Ga2AlAsSb2 (space group Imm2, no. 44), applied [001]–[100] shear of +3% by DFT-PBE → strain energy per atom 2.997 meV/atom, τ 1.156 GPa
NiAg4 (space group C2/m) by DFT-PBEsol → mass per unit volume 10.60 g cm⁻³, mean nearest-neighbour (NN) spacing 2.758 Å, lattice parameter along the a axis 8.827 Å, lattice constant b 3.943 Å, c 6.242 Å, interaxial angle β in the conventional cell 135.0 degrees
IrNiCu2 (space group Pmm2, no. 25) by DFT-r2SCAN → near-Fermi-level density of states (DOS, window half-width ≈ 0.2 eV) 1.120 states/eV per atom, average electron speed at the Fermi level 2.547 10⁵ m/s
Na2Cd3Se4 (space group P-43m) by MS2 (remark: doubtful: it includes the strain energy of another functional's geometry) → formation energy -0.72 eV per atom